formula, case, method, remark, mean energy of the La f level in the conduction band (above the valence band edge) [eV], bottom of the La f level in the conduction band (above the valence band edge) [eV], top of the La f level in the conduction band (above the valence band edge) [eV], filling of the La f level in the conduction band [%], share on La of the La f level in the conduction band [%]
cubic SrTiO3 (Pm-3m) with La on 6.25% of the Sr sites (1.0×10²¹ cm⁻³), "periodic array of neutral dopants, at the undoped r2SCAN lattice, no spin-orbit coupling", r²SCAN, not checked against measurements; forms that distort the whole host were lower, 4.93, 4.71, 5.04, 0.0, 77